According to r²SCAN, the (001) surface of tetragonal Li4MnP2O4 (P-421m, tetragonal) (remark: may be polar) has an E_surf of 1.4 J/m^2. At the r²SCAN level, the (31-2) surface of MoCr2Al8 (C2/m) shows an E_surf of 1.4 J/m^2.